ZnPtMg2 (Fm-3m, cubic) | SCAN+rVV10 | near-Fermi-level density of states (DOS, window half-width ≈ 0.2 eV): 0.271 states/eV per atom | average vF: 11.58 10⁵ m/s
LaCeIr2Ga6 (Amm2), +1% biaxial strain in the (001) plane | PBEsol | near-Fermi-level density of states (DOS, window half-width ≈ 0.2 eV): 0.990 states/eV per atom | E_strained − E_unstrained: 1.269 meV atom⁻¹ | avg. in-plane stress (+ = tension): 0.889 GPa
NbW3C4 (Amm2, orthorhombic) | LDA | near-Fermi-level density of states (DOS, window half-width ≈ 0.2 eV): 0.387 states/eV per atom
GaZn2YMg (I-4m2, tetragonal) | HSE06 | near-Fermi-level density of states (DOS, window half-width ≈ 0.2 eV): 0.409 states/eV per atom